DFT results

crystal & space group & system & theory & result \\
\hline
tetragonal SrPdAuSi2 & #119 & - & DFT (r2SCAN) & per-atom electron population of the occupied Pd(4d) states 9.4; palladium 4d band centre (filled states only, Fermi level at zero) -3.39 eV; per-atom electron population of the occupied Au(5d) states 9.6; gold 5d band centre (filled states only, Fermi level at zero) -5.47 eV; per-atom electron population of the occupied Si(3p) states 3.2; silicon 3p band centre (filled states only, Fermi level at zero) -3.31 eV \\
rhombohedral NiRh2PtAl4 & #166 & - & DFT (r2SCAN) & Ni-projected spin moment magnitude from a calculation with spin-orbit coupling 0.23 μB \\
monoclinic BiTaF8 & #11 & - & r²SCAN+rVV10 & linear pressure coefficient of Eg -71.5 meV/GPa; theoretical hydrostatic deformation potential of the gap (dE_g/dlnV) 2.22 eV; theoretical rate of change of the minimum vertical gap with the natural logarithm of volume 1.91 eV; bulk modulus 31.1 GPa \\
rhombohedral Pm6UO12 & #148 & - & r²SCAN shifted to the HSE06 gap & real part of the refractive index at 589 nm with the electric field perpendicular to c 2.04; index of refraction along c at a wavelength of 589 nm 1.99 \\
cubic RbAsCl6 & #216 & - & r²SCAN+rVV10 & per-atom electron population of the occupied Rb(4p) states 6.0; occupied Rb 4p band center relative to the valence band maximum -8.49 eV; per-atom electron population of the occupied As(4s) states 1.4; occupied As 4s band center relative to the valence band maximum -12.29 eV; per-atom electron population of the occupied As(4p) states 2.4; per-atom electron population of the occupied Cl(3p) states 5.4 \\
monoclinic Ag3In2(PO4)3 & #15 & - & r²SCAN shifted to the HSE06 gap & refractive index n (λ → ∞) 1.79; high-frequency dielectric constant ε∞ 3.22; n(589 nm) 1.82; birefringence Δn at long wavelengths 0.023; birefringence at a wavelength of 589 nm 0.026; Abbe number 48 \\
orthorhombic Y3Ga2Si3 & #63 & - & DFT (r2SCAN) & g(EF) 0.36 per eV per atom \\
orthorhombic La4Cu3Ge & #25 & - & DFT (r2SCAN) & NN Cu–Cu separation 2.54 Å; minimum copper–germanium bond distance d_min 2.63 Å; minimum lanthanum–copper bond distance d_min 3.05 Å \\
orthorhombic Ba2TiTaO6 & #71 & - & r²SCAN+U & Bader volume averaged over Ba sites 21.1 Å3; Bader volume averaged over Ti sites 8.1 Å3; Bader volume averaged over Ta sites 8.9 Å3; Bader volume averaged over O sites 12.7 Å3 \\
cubic Ta6MnIn & #200 & - & DFT (r2SCAN) & shear modulus of elasticity 99.7 GPa; elastic modulus (E) 252 GPa; ν 0.27; mass density 14.6 g/cm^3; bulk modulus 179 GPa; universal elastic anisotropy index 0.28 \\
beta-Tl2UO2(TeO3)2 & - & - & r²SCAN+rVV10 & per-atom electron population of the occupied Tl(6s) states 1.8; occupied Tl 6s band center relative to the valence band maximum -2.68 eV; per-atom electron population of the occupied Tl(6p) states 0.6; occupied Tl 6p band center relative to the valence band maximum -2.89 eV; per-atom electron population of the occupied U(6d) states 1.8; occupied U 6d band center relative to the valence band maximum -3.93 eV \\
monoclinic Rb2PuO3 & #12 & - & hybrid DFT (HSE06) & theoretical VBM–CBM gap 2.8 eV \\
cubic TmSb & #225 & 121Sb Mössbauer effect & r²SCAN+rVV10 & δ(Sb) relative to InSb 1.58 mm/s; nuclear quadrupole coupling constant of antimony 0.00 mm/s \\
B27 FeB & - & - & DFT (r2SCAN) & absorption cross section per unit volume of a small sphere in water from 400 to 700 nm 16 μm²/μm³; absorption cross section per unit volume of a small sphere in water from 700 to 1350 nm 4.6 μm²/μm³ \\
Sc2RuC2 & P4/mbm & - & DFT (r2SCAN) & interband imaginary permittivity ε″ at 3 eV 20; interband imaginary permittivity ε″ at 5 eV 9.5 \\
K2CeBr2Cl4 & C2/m & - & r²SCAN+rVV10 & shear modulus of elasticity 4.1 GPa; elastic modulus (E) 11.2 GPa; ν 0.36; mass density 3.07 g/cm^3; bulk modulus 13.4 GPa; universal elastic anisotropy index 1.1 \\